## bixbyite In2O3 [Ia-3], Ga on In's site next to a vacancy of In, on the In site with 6 O neighbours at a mean 2.19 Å and the In site with 6 O neighbours at a mean 2.19 Å, net spin 1 μB at charge 0 and 0 μB at charge -1
r²SCAN results
remark: a lower electronic state was found; such barriers missed their lab check, and real ones can be far lower
ΔE_b for electron capture, q = 0 (classical, from potential energy curves along the configuration coordinate): 0.20 eV
nonradiative electron capture barrier in the Marcus approximation, charge state 0 before capture: 0.15 eV

## two-step molybdenum thermal ALD on a Mo(111) substrate with a MoO2(acac)2–HCOOH pulse sequence, doses: 10 Pa for 2 s then 100 Pa for 10 s, with 5 s purges, acac: acetylacetonate
a mean-field microkinetic model on r²SCAN+rVV10//rev-vdW-DF2 (worse than guessing on published processes) results
remark: this model missed its lab check; the precursor already loosens a ligand as it lands; the model has no sink for the precursor's carbon, so any that stays limits growth; a real surface may go on oxidising; no growth of Mo, with solid MoC favoured; that may be false, as this functional puts deposition too far uphill
net GPC (Mo, 100 °C): 0.00 atoms/nm²

## reaction [Co(C2H7NO)(H2O)4]³⁺ + C2H7NO ⇌ [Co(C2H7NO)2(H2O)2]³⁺ + 2 H2O in aqueous solution, ligand, in any protonation state: ethanolamine
r²SCAN-D4/SMD//B3LYP-D4 with 12 explicit outer waters results
remark: the same calculation in ωB97M-V/SMD missed its lab check; the method's mean absolute error on like measurements is 2.9 log units
log10 of the complex formation constant at 25 °C: 11.8

## elementary step MoO2Cl2* → MoO2Cl* + Cl* on tetragonal MoSi2(112) (Si termination) with N(CH3)2 pre-adsorbed at 4.0 per nm², in-plane cell area 1.24 nm²
rev-vdW-DF2 results
remark: this method missed its lab check on clean surfaces' barriers; the saddle has no imaginary mode on a rigid slab; the surface itself rearranges; any barrier to entering the layer is left out
E_TS − E(gas-phase reactant): -2.46 eV

## α-Al2O3(0001) bearing 15.3 bridging OH per nm² (hydroxylated), reaction O-H* + Ta(NtBu)(NMe2)3 → O-Ta(NtBu)(NMe2)2* + HNMe2 (first ligand exchange), in-plane supercell area of 1.37 nm²
r²SCAN+rVV10 results
pre-reaction HOMO level of the slab relative to E_vac: -5.57 eV
lowest unoccupied orbital energy of the unreacted slab on the vacuum scale: -0.60 eV
Δμ_⊥ per cell (TS minus unreacted surface, positive toward vacuum): -0.15 e Å

## Rh35Ti65 with an amorphous structure, quenched from the melt
LDA on PBEsol geometries results
remark: a learned potential made the glass
density of states at the Fermi energy N(E_F): 1.1 states/(eV atom)

## rutile (titanium dioxide), Rh(Ti), charge +2, spin 3/2, about C2 symmetry, nucleus: Ti with 6 O at 1.80 to 2.19 Å, 3.07 Å from the atom with the most spin, mean of 2 alike
HSE06 results
remark: not checked against measurements; the ground state is unsure
C_Q(⁴⁷Ti): 21.7 MHz
η: 0.54

## wurtzite aluminum nitride, V(N)–Si(Al) pair, total magnetic moment 1 μB for q = +3 and 0 μB for q = +2, metastable configuration at q = +3
HISS + one-dimensional multiphonon theory with HSE06 coupling results
remark: one charge is never the lowest (negative U); the pair isn't bound at some charges; the repulsion is overstated; such values missed their lab check badly, and real capture can be far faster
direct non-radiative multiphonon capture cross-section for holes at 300 K, defect initially in charge state +2: 5.4e-22 cm²

## RhAl [Pm-3m], randomly placed Ti atoms on Al sites, 11.8 per 100 lattice sites, or 24% of the Al sites
PBEsol results
rms displacement u_rms of atoms from their lattice sites: 0.02 Å
ε_max, largest principal strain against the volume-matched perfect crystal, in any cell, ±2 pp: 0.4 %

## bare (100) face of TiN, Ga atom (in C4H10Ga; bonded to 2 C, and to N and Ti of the surface) of the adsorbed product of the step GaEt3 → GaEt2* + Et*, surface coverage 0.86 nm⁻²
r²SCAN ΔSCF on r²SCAN+rVV10 geometries results
remark: not checked against measurements; the product may have lower forms
ΔBE(Ga 2p3/2) + Φ(adsorbate-free surface), relative to Ga coordinated to 3 C in gaseous GaEt3: -3.78 eV
initial-state part of the Ga 2p3/2 shift (relative to Ga bonded to 3 C in gaseous GaEt3, after adding the adsorbate-free surface's work function): -0.92 eV
final-state (screening) part of the Ga 2p3/2 shift (relative to Ga bonded to 3 C in gaseous GaEt3, after adding the adsorbate-free surface's work function): -2.86 eV

## 4H-SiC [P63mc], P on Si's site next to vanadium (V, which isn't a vacancy) on Si's site, 4H polytype, charge +1, spin 1/2, on the quasi-cubic site of Si and the quasi-cubic site of Si, about C1 symmetry, nucleus: V with 4 C at 1.95 to 2.00 Å, part of the defect and with the most spin
DD-PBE0 on HSE06 geometries results
remark: transition-metal guests' couplings missed their lab check; the orbital term is left out, and may be large
A_iso(⁵¹V): -59.1 MHz
⁵¹V anisotropic hyperfine coupling constant b (A_∥ = A_iso + 2b): -79.8 MHz

## clean NiSi(010) (Pnma setting, b the shortest axis), C atom (bonded to 3 H and Al; one of 2 alike) of intact adsorbed AlHMe2, surface coverage 0.89 nm⁻²
r²SCAN on r²SCAN+rVV10 geometries results
remark: the thin slab distorts; the surface is metastable, as it has a lower form; partly dissociated, with a bond stretched by over 18%; at best metastable, as a reacted form is lower
ground-state Bader charge of C: -0.62 e
C Bader charge (core-hole state, incl. hole charge): -1.35 e
gain in QTAIM electron population of the adsorbate due to the core hole (exaggerates the charge transfer): 0.34
peak-to-peak variation of the initial-state carbon 1s shift among like atoms: 0.08 eV

## SiO2 (amorphous, surface OH: 4.1 nm⁻²), band of the Si-O stretch of OH bonded to Si (the lower in wavenumber of 2 such; one mode per cell) at the reacting site before the step O-H* + O-SiH3* → (O)2SiH2* + H2 (earlier: SiH3(NiPr2) binds at O-H and loses NiPr2 as HNiPr2), in-plane cell area of 1.5 nm²
rev-vdW-DF2 results
remark: not checked against measurements; one small patch, and a learned potential made the glass
infrared intensity per cell for polarization perpendicular to the surface: 13 km/mol

## HZO [Pc, monoclinic], O(i)–Ta(Hf) pair, polar orthorhombic phase, Hf and Zr in alternate (001) planes, charge +1, on the O site with 2 Zr at 2.04 to 2.16 Å and 1 Hf at 2.13 Å, atom: Zr with 8 O at 2.09 to 2.34 Å, 2.1 Å from the defect
r²SCAN ΔSCF results
remark: such values missed their lab check, which had only other elements
Zr 3d core-level shift (CLS) referenced to the ideal bulk crystal: 0.12 eV
Zr 3d initial-state CLS vs. defect-free bulk: 0.13 eV
final-state relaxation contribution to the Zr 3d BE shift from the perfect-lattice value: -0.01 eV

## reaction chd* → cyclo[CH2CHCHCHCHCH]* + H* on Ir(111) precovered with 1.9 hfac per nm², 1.61 nm² cell, chd: 1,3-cyclohexadiene, hfac: hexafluoroacetylacetonate
r²SCAN+rVV10//rev-vdW-DF2 results
remark: the same calculation in rev-vdW-DF2 missed its lab check on clean surfaces' barriers
activation energy from the adsorbed reactant: 0.41 eV

## Al(CH3)2Cl* → Al(CH3)2* + Cl* on NiAl(110) (Al/Ni-terminated) with 1.2 nm⁻² of preadsorbed 1,4-diisopropyl-1,4-diazabutadiene, 1.64 nm² cell, iPr-dad: 1,4-diisopropyl-1,4-diazabutadiene
harmonic transition-state theory on r²SCAN+rVV10//rev-vdW-DF2 results
remark: the same calculation in rev-vdW-DF2 missed its lab check on clean surfaces' barriers; the saddle has no imaginary mode on a rigid slab; may be too fast, as any rise to the separated fragments isn't counted
log10 of the forward rate constant in s⁻¹ at 200 °C: 11.6
log10 of the forward rate constant in s⁻¹ at 300 °C: 11.8
log10 of the forward rate constant in s⁻¹ at 400 °C: 12.0
log10(reaction probability per collision from the gas) at 300 °C, site blocking by the layer ignored: 0.0

## tungsten carbide [P-6m2, hexagonal], sulfur diffusing interstitially, direction of highest diffusivity, parallel to the (001) plane, at equilibrium S replaces one C and pushes it off its site
PBEsol + harmonic transition-state theory on rescaled r²SCAN geometries and vibrations results
remark: not checked against measurements; the small cell strains the saddle, raising its energy; a lower path may have been missed; most of the impurity would be trapped at vacancies, so a measured diffusivity would be lower
log₁₀[D(100 °C)/(m² s⁻¹)]: -59.6
log₁₀[D(400 °C)/(m² s⁻¹)]: -36.0
log₁₀[D(800 °C)/(m² s⁻¹)]: -25.1
diffusion E_a (local Arrhenius slope, 400 °C): 3.92 eV
common logarithm of the diffusion frequency factor D₀ in m²/s at 400 °C: -6.7

## amorphous WO3 network, reaction W-O + NH3 → W-NH2 + H-O of one molecule with one W-O bond, TS structure for a 1.93 Å scissile bond chosen as representative, where the attacked tungsten has 6 O ligands and the leaving oxygen binds 2 W at 109° to the bond
r²SCAN+rVV10 results
remark: a learned potential made the glass; its cells are open ones, with large voids; the attacked bond doesn't fully break
net atomic charge on the attacked W (Bader): 3.02 e
net atomic charge of the leaving O from Bader analysis: -1.17 e
Bader effective charge of the N atom originating from the molecule: -1.23 e
Bader charge q(H) of the transferred atom: 0.65 e

## free-standing Hf0.5Zr0.5O2 slab (parent phase: polar orthorhombic Pca21, orientation: (010), cation layers: 6), polar axis c, Hf and Zr in alternate planes, 2×1 cell, bare, doped with 1 Si for Hf per 53 Å² cell, dopants in the outermost cation layer
r²SCAN on r²SCAN+rVV10 geometries results
remark: not checked against measurements
Si substitution energy referenced to α-cristobalite (taken up) and monoclinic HfO2 (given off): -0.205 eV per Si
E_vac offset change vs. undoped film (dopant-side face − far face): -0.16 eV

## perovskite KTaO3 with 6 Nb for Ta in 8 formula units, one quasi-random cell, stress-free, space group Cm, pseudocubic axes a ≤ b ≤ c
r²SCAN+rVV10 results
remark: not checked against measurements; the cell is polar, so this may be a frozen ferroelectric's response; one mode may be slightly unstable; the soft mode is very sensitive to the pseudopotentials; includes local shifts around the defects
ionic contribution to the polarization based on formal charges: 20.5 μC cm⁻²

## amorphous indium gallium zinc oxide with an atomic ratio of In:Ga:Zn = 1:3:2, Zn atom (bonded to 4 O; 2.52 Å from the defect) at an O vacancy holding two H (charge +2; as one H on metal and a hydroxyl; the missing O was bonded to 2 Ga and 2 Zn; nearest metals Zn at 1.5 Å, Ga at 1.9 Å, Zn at 2.2 Å, Ga at 2.3 Å and Ga at 3.3 Å)
HSE06 on r²SCAN geometries results
remark: such values missed their lab check; a learned potential made the glass
C_Q (e²qQ/h) of ⁶⁷Zn: 15.3 MHz

## m-zirconium dioxide, S(O), charge +3, spin 1/2, on the O site with 3 Zr at a mean 2.09 Å, about C1 symmetry, nucleus: Zr with 7 O at 2.02 to 2.38 Å, 3.46 Å from the atom with the most spin
r²SCAN on HSE06 geometries results
remark: this charge is never the stable one; the isotropic part lacks core polarization; in a test radical the isotropic part was over 25% off the all-electron value
b(⁹¹Zr) (axial hf coupling, A∥ = a + 2b): -1.81 MHz

## protonolysis reaction RuHCl3(g) + H2(g) → RuH2Cl2(g) + HCl(g)
transition-state theory with Eckart tunneling on CCSD(T)//ωB97X-D3(BJ) results
remark: the same calculation in ωB97M-V missed its lab check on rates; a ground state's spin is unsure; needs a change of spin, so may be far slower; a path in another spin may be far faster; its basis overbinds saddles with such heavy atoms, so the barrier is probably too low
log₁₀ k_∞ at 100 °C (singlet PES, k_∞ in cm³ molec⁻¹ s⁻¹): -19.7
log₁₀ k_∞ at 200 °C (singlet PES, k_∞ in cm³ molec⁻¹ s⁻¹): -17.9
log₁₀ k_∞ at 300 °C (singlet PES, k_∞ in cm³ molec⁻¹ s⁻¹): -16.7
log₁₀ k_∞ at 400 °C (singlet PES, k_∞ in cm³ molec⁻¹ s⁻¹): -15.8

## transition state of the gas-phase protolysis ScCp2Cl + HI → ScCpClI + CpH, on the S = 0 spin surface
ωB97X-D3(BJ) results
length of the developing hydrogen–carbon bond: 1.56 Å
Mayer bond order of the forming H-C bond: 0.26

## InF2(H2O)–OIn(OH)2(H2O) + H2O (aqueous In–O cleavage, In2O3 cluster model), hydrolytic cleavage in neat water with 3 additional explicit waters
PBE0-D3(BJ)/SMD//B3LYP-D4 results
remark: this method missed its lab check; the change with temperature is unreliable; the metal has fewer neighbors than in many solids, so may react far more easily than its film; the metal may hold too few waters; ωB97M-V's barriers on metals are below measured ones; forms with a further bridge, which can be much lower, were left out
log10 of the pseudo-first-order Eyring rate constant per bond in s⁻¹ at 80 °C in pure water: 7.2
log10 of the pseudo-first-order Eyring rate constant per bond in s⁻¹ at 160 °C in pure water: 8.1

## Si2H6(ad) → SiH3SiH2(ad) + H(ad) on Co/Si-terminated CoSi(100) precovered with 8.5 × 10¹⁴ Cl atoms/cm², in-plane cell area 1.17 nm²
harmonic transition-state theory on rev-vdW-DF2 results
remark: this method missed its lab check on clean surfaces' barriers; the surface itself rearranges; the layer rearranges into a higher form than its reference, and a lower one may exist
log₁₀(k_−1/s⁻¹), reverse step, per site with θ = 1 for each reacting adsorbate, T = 300 °C: 10.2

## zinc-blende GaAs [F-43m], Mo on Ga's site, charge -1, atom: Mo with 4 As at 2.43 to 2.44 Å, part of the defect
r²SCAN ΔSCF results
remark: such values missed their lab check, which had only other elements; one k-point can split like atoms by about 0.3 eV
Mo 3d core-level binding energy shift relative to interstitial Mo in charge state 0: -0.26 eV
initial-state component of the Mo 3d XPS chemical shift, referenced to the molybdenum interstitial in the 0 charge state: -0.27 eV
final-state screening term in ΔE_B(Mo 3d) relative to Mo_i(q = 0): 0.01 eV

## β-Si3N4(10-10) with 4.5 NH2 and 4.5 NH per nm², reaction N-H* + WF6 → N-WF5* + HF (first ligand exchange), 1.32 nm² cell
transition-state theory on r²SCAN+rVV10 results
remark: this method missed its lab check on barriers; other bonds change too
log10 of the barrier-crossing rate in s⁻¹ per vacant site from the gas phase at 300 °C and 1 Torr: 3.7
log10 of the barrier-crossing rate in s⁻¹ per vacant site from the gas phase at 400 °C and 1 Torr: 3.2
decadic logarithm of the unimolecular rate constant (s⁻¹) for reaction of the adsorbed complex at 100 °C: 1.8
decadic logarithm of the unimolecular rate constant (s⁻¹) for reaction of the adsorbed complex at 200 °C: 4.3
decadic logarithm of the unimolecular rate constant (s⁻¹) for reaction of the adsorbed complex at 300 °C: 5.8
decadic logarithm of the unimolecular rate constant (s⁻¹) for reaction of the adsorbed complex at 400 °C: 7.0

## HfO2:Sr,Ta (3.12 and 6.25 cat%, respectively) in the monoclinic P21/c phase, zero external stress, random alloy modelled by one Hf29Ta2SrO64 SQS
r²SCAN+rVV10 results
ECN of O: 3.4
average bond length l_av of O: 2.123 Å

## amorphous indium gallium zinc oxide with an atomic ratio of In:Ga:Zn = 2:1:3, Zn atom (bonded to 3 O and 1 H; to 4 O without the defect; 1.68 Å from the defect) at an O vacancy holding one H (charge -1; as H on metal; the missing O was bonded to 1 In and 3 Zn; nearest metals In at 1.6 Å, Zn at 2.0 Å, Zn at 2.0 Å, Zn at 2.2 Å and Zn at 3.1 Å)
r²SCAN results
remark: not checked against measurements; a learned potential made the glass; it may ionize in a larger cell; metals trap two of the electrons, and in HSE06 such forms are almost never as stable as charge +1; without the cell's charged background, about 0.2 eV higher per unit of positive charge; with the core hole its sign may differ
Zn 1s binding energy shift in the initial-state approximation, relative to the Zn mean in the pristine film: 0.47 eV
initial-state ΔBE(Zn 1s) vs. the same atom without the defect: 0.00 eV

## gaseous Al(SiH3), name: (silyl)aluminium
binary-encounter-Bethe (BEB) theory on G0W0 levels//ωB97X-D3(BJ) results
remark: not checked against measurements
total electron-impact ionization cross section at 50 eV: 9.63 Å²
total electron-impact ionization cross section at 70 eV: 9.16 Å²
total electron-impact ionization cross section at 100 eV: 8.14 Å²
total electron-impact ionization cross section at 200 eV: 5.70 Å²
total electron-impact ionization cross section at 500 eV: 3.04 Å²
total electron-impact ionization cross section at 1000 eV: 1.77 Å²

## amorphous ternary oxide containing indium and gallium in a mole ratio of 1 to 1, O atom (bonded to 2 In and 1 Ga at 1.83 to 2.11 Å), no defects, quench #8
r²SCAN results
remark: such values missed their lab check; a learned potential made the glass
¹⁷O C_Q: 5.48 MHz
quadrupole asymmetry parameter η: 0.19